Sc<sub>2</sub>Pd<sub>2</sub>Zn (Immm, #71), at the lattice parameters of Sc<sub>2</sub>Ni<sub>2</sub>Zn | HSE | calculated energy gap: 0.00 eV
ZrNbRuN<sub>3</sub> (P6<sub>3</sub>22, #182) | rSCAN | V/N: 11.0 Å³/atom
LiMgHgBi (F-43m, #216) | PET-OMat-S (machine-learned potential) | bulk modulus: 40 GPa
TiWNbC3 (P3m1) | GGA-PBEsol | softest optical mode frequency at q = 0 (negative if unstable): 110.4 cm^-1